Calculated properties

| Formula | Symmetry | Case | Method | Orientation-averaged electron mobility at 300 K [cm² V⁻¹ s⁻¹] | Mean transverse electron mobility (⊥ to the loading axis, 300 K) [cm² V⁻¹ s⁻¹] |
|---|---|---|---|---|---|
| GaBP2 | P-4m2 | uniaxial strain ∥ [100]: +1.6% | PBEsol on HSE06 bands with spin–orbit coupling | 1094 | 1231 |